compound & space group & system & functional & remark & formation energy [eV] \\
\hline
Y2Rh5P2 & P4/mmm & neutral H interstitial, 36-atom cell, from the pure elements & DFT-LDA & doubtful: it includes the strain energy of another functional's geometry & -0.66 \\
Sc2ZnAl3 & Pmm2 & neutral zinc vacancy defect (Vac_Zn), pure-element reservoirs, 36-atom supercell & HSE06 hybrid DFT & doubtful: it includes the strain energy of another functional's geometry & 1.66 \\
Sr2Mg5Si3 & P4mm & neutral interstitial hydrogen (H_i), pure-element reservoirs, 30-atom supercell & r2SCAN+D3(BJ)-ATM & doubtful: it includes the strain energy of another functional's geometry & -0.35 \\
Ga6Al2N5As3 & P1 & neutral Al vacancy (next to 2 N), 32-atom cell, from the pure elements & HSE06 hybrid DFT & doubtful: it includes the strain energy of another functional's geometry & 2.64 \\
Ti2NbC2N & I4mm & neutral titanium vacancy defect (Vac_Ti) (next to 2 C and 4 N), pure-element reservoirs, 30-atom supercell & BEEF-vdW & doubtful: it includes the strain energy of another functional's geometry & 4.21 \\
LuCu2O4 & I41/a & neutral copper on the lutetium site (Cu_Lu), pure-element reservoirs, 28-atom supercell & SevenNet-0 (machine-learned potential) & - & 9.02 \\
Ti6PtIn & Pm-3 & neutral interstitial carbon (C_i), pure-element reservoirs, 32-atom supercell & r2SCAN+D3(BJ)-ATM & doubtful: it includes the strain energy of another functional's geometry & 0.53 \\
Hf3NbV8 & Cm & neutral interstitial hydrogen (H_i), pure-element reservoirs, 36-atom supercell & r2SCAN+rVV10+SOC & doubtful: it includes the strain energy of another functional's geometry & -1.02 \\